{"formula": "fluorinated (-111) facet of m-ZrO2 carrying 18.0 F per square nanometre", "case": "reaction Zr* + 4 F* + PMe3(g) → Zr vacancy + ZrF4(PMe3)(g) at a top Zr atom (originally bonded to 6 F; already out on the surface, 6.4 Å from its lattice site), rebuilt surface, 1.33 nm² simulation cell", "xc": "HSE06-D3(BJ)//r2SCAN+rVV10", "remark": "not checked against measurements; the surface has many rebuilt forms, and lower ones may exist; the surface is metastable, as it has a lower form", "ΔE_rxn per atom removed (overall reaction) [eV]": 1.55}